First-principles data

Calculations on Li2CrF4 [C2/m] with r2SCAN+U yield a heat of formation of -2.95 eV atom⁻¹. With r²SCAN, we obtain for ReB [P-6m2] a heat of formation of -0.32 eV atom⁻¹. With r²SCAN, we obtain for Be4B6O12S [R3c] a heat of formation of -2.52 eV atom⁻¹. Calculations on GaO [Pbca] with r²SCAN yield a heat of formation of -1.77 eV atom⁻¹. In experiments on GaSe (phase not stated), the formation enthalpy is -161.2 kJ/mol, or -0.8354 eV/atom. Calculations on gallium selenide (GaSe) [P-3m1] with HSE06+D3 yield a heat of formation of -0.67 eV atom⁻¹. With r²SCAN, we obtain for Li2BeSiO4 [P21/c] a heat of formation of -2.81 eV atom⁻¹. Calculations on CuAgP4 [P-1] with r²SCAN yield a heat of formation of -0.10 eV atom⁻¹. Calculations on Sn2As5 [C2/m] with r²SCAN yield a heat of formation of 0.00 eV atom⁻¹. With r2SCAN+U, we obtain for Ti16O31 [Amm2] a heat of formation of -3.24 eV atom⁻¹. Calculations on K6O [P63/m] with r²SCAN yield a heat of formation of -0.51 eV atom⁻¹. With r²SCAN, we obtain for Be2AsN3 [Imm2] a heat of formation of -0.68 eV atom⁻¹. Experimentally, KHg (P-1) has a formation enthalpy of -54.4 kJ/mol. Calculations on KHg [Pm-3m] with r2SCAN+rVV10 yield a heat of formation of -0.18 eV atom⁻¹. With r²SCAN, we obtain for Cu2ZnGeO4 [P2/m] a heat of formation of -1.26 eV atom⁻¹. With r²SCAN, we obtain for UNi2Si2 [I4/mmm] a heat of formation of -0.70 eV atom⁻¹. Calculations on CuAu2TaTe4 [P4_2/n] with r²SCAN yield a heat of formation of -0.14 eV atom⁻¹. Calculations on PbPt3O7 [R-3] with r²SCAN yield a heat of formation of -0.72 eV atom⁻¹. With r²SCAN, we obtain for Cs6O [I4/mmm] a heat of formation of -0.48 eV atom⁻¹. With r²SCAN, we obtain for Na2CdF4 [Fd-3m] a heat of formation of -2.69 eV atom⁻¹. With r²SCAN, we obtain for ZnGa3GeP5 [C2221] a heat of formation of -0.43 eV atom⁻¹. Calculations on Sr18NiTi6Ge2O36 [Fmmm] with r²SCAN yield a heat of formation of -3.08 eV atom⁻¹. With vdW-DF-cx, we obtain for Ca3Rh [C2/m] a heat of formation of -0.17 eV atom⁻¹. Calculations on SnPo [P6_3/mmc] with r2SCAN+rVV10 yield a heat of formation of -0.10 eV atom⁻¹. Calculations on SnBi8Se [R-3m] with r2SCAN+rVV10 yield a heat of formation of 0.00 eV atom⁻¹. Calculations on Pb2TiGeO6 [Fm-3m] with HSE yield a heat of formation of -1.84 eV atom⁻¹.